Calculated properties

Calculations on Sr$_2$TiSnO$_6$ (space group P4/mmm) with HSE06 yield a calculated bandgap of 3.4 eV.
Calculations on ScAlN$_2$ (space group P4/mmm) (+2% isotropic strain within the (001) plane) with LDA yield a calculated bandgap of 0.6 eV.
Calculations on β-sodium disulfide (initially P63/mmc) with PBE yield a calculated bandgap of 1.3 eV.
With HSE06, we obtain for AgGeAs (space group P4$_2$/mmc) a calculated bandgap of 0.0 eV.
With HSE06, we obtain for In2CS (space group P3m1) (+2% biaxial strain in the (0001) plane) a calculated bandgap of 0.4 eV.
Calculations on NaBiZr$_2$O$_6$ (space group R3) (pressure: 4 GPa) with LDA yield a calculated bandgap of 2.9 eV.
With PBE, we obtain for Na$_3$In (space group I4/mmm) a calculated bandgap of 0.0 eV.
With GLLB-SC, we obtain for NaInO$_2$ (sodium indate) (space group R-3m) (at the lattice parameters of AgInO$_2$) a calculated bandgap of 4.0 eV. Experiment gives unstrained NaInO2 (R-3m) a band gap of 3.9 eV (powder).
With HSE06@PBE, we obtain for LaSiGeTaO8 (space group I-4m2) a calculated bandgap of 5.0 eV.
Calculations on WS$_2$ (tungsten disulphide) (space group P6$_3$/mmc) (+2% equibiaxial strain in (0001), other strain components zero) with PBE+D3(BJ) yield a calculated bandgap of 0.9 eV. Experiment gives unstrained WS2 (P63/mmc) a band gap of 1.4 eV (bulk, indirect).
Calculations on BaCdSb$_2$ (space group I4/mmm) with PBE yield a calculated bandgap of 0.0 eV.
Calculations on Ga$_5$AlN$_6$ (space group P3m1) (+0.8% isotropic strain within the (0001) plane) with HSE06@PBE yield a calculated bandgap of 3.4 eV.